With r2SCAN, we obtain for Co on Rh's site next to a vacancy of Rh in Rh (Fm-3m) (in the lowest form on its migration path) (remark: the same calculation in PBEsol missed its lab check) a lowest principal value of the elastic dipole (positive if it expands the crystal) of -12.1 eV, a middle principal value of the elastic dipole (positive if it expands the crystal) of -11.1 eV and a highest principal value of the elastic dipole (positive if it expands the crystal) of -10.7 eV.

With PBEsol, we obtain for P42/nmc-phase HfO$_2$ whose cation sites are 9.38% Mg and whose O sites are 4.69% vacant, the vacancies compensating the dopant (fully relaxed, single Hf$_{29}$Mg$_3$O$_{61}$ SQS) (remark: not checked against measurements; the tetragonal cell is distorted, and is tetragonal only on average; nearer to cubic than to tetragonal) a mean optical permittivity of 4.95.